First-principles data

Crystal & Symmetry & Theory & Remark & Shortest distance between two atoms [Å] \\
\hline
TlFeS2 & C2/m & r²SCAN & not the ground state; doubtful & 2.111 \\
monoclinic In$_3$Pd$_2$Mg$_2$ & C2/m & r²SCAN & - & 2.678 \\
monoclinic ordered GaP$_{0.5}$As$_{0.5}$ & P2$_1$/m & HSE06 & - & 2.321 \\
monoclinic LaCa$_2$SbO$_6$ & P2$_1$/c & HSE06 & - & 1.973 \\
monoclinic InAgSeTe & Cc & HSE06 & - & 2.618 \\
monoclinic Be$_2$MgS$_3$ & Cc & HSE06 & - & 2.092 \\
Ta2W3Si10 & C2/m & r²SCAN & - & 2.605 \\
monoclinic potassium germyl & P2$_1$/m & HSE06 & - & 1.600 \\
MgCuInTe3 & Cm & HSE06 & - & 2.600 \\
Ba2NiB2O6 & C2/m & r²SCAN & - & 1.386 \\
monoclinic ordered Mg$_{0.2}$Cd$_{0.8}$Se$_{0.2}$Te$_{0.8}$ & Cm & HSE06 & - & 2.673 \\
monoclinic In$_2$Ni$_2$Sr & C2/m & r²SCAN & - & 2.437 \\
monoclinic MgLiKO$_2$ & C2/m & HSE06 & - & 1.916 \\
monoclinic Nb$_2$Hf$_2$C$_3$ & C2/m & r²SCAN & - & 2.177 \\
monoclinic Ta$_3$Zr$_2$Si$_4$ & P2$_1$/c & r²SCAN & - & 2.415 \\
monoclinic CoSc$_4$Sb & C2/c & r²SCAN & - & 2.603 \\